DFT results

Q: What does r2SCAN with semicore states give for an O atom (bonded to 2 Ga and 1 Zn at 1.82 to 1.94 Å) in low-density non-crystalline InGaZnO<sub>4</sub> (mass density 5.53 g/cm³) (pristine, quenched model 8) (remark: such values missed their lab check; a learned potential made the glass)?
A: The ¹⁷O quadrupole coupling C_Q (eQV_zz/h) is 5.22 MHz.